We ran r²SCAN+rVV10 on the reaction O-H* + O-Ti(C5H5)(NMe2)2* → (O)2Ti(C5H5)(NMe2)* + HNMe2 (later ligand exchange; following O-H* + TiCp(NMe2)3 → O-Ti(C5H5)(NMe2)2* + HNMe2; the grafted Ti is bonded to one O of the surface) on a-SiO2 (4.1 OH/nm²) (1.45 nm² supercell) (remark: one patch of a glass that a learned potential made) and found that its ΔZPE‡ is -0.08 eV and its zero-point correction to the reaction energy to the separated products is -0.01 eV.